Simulation summary

compound  system  functional  distance between the germanium solute and its closest copper neighbor [angstrom]  distance between the germanium solute and its closest aluminum neighbor [angstrom]  Bader partial charge of the Ge impurity atom [e]  Voronoi volume VV of solute Ge [Å³]
Ge substituting on the Cu site at the (211) twin interface in the θ phase CuAl₂  most stable site, solute coverage of 1 atom per 0.74 nm²  DFT (r2SCAN)  2.37  2.63  -1.41  14.0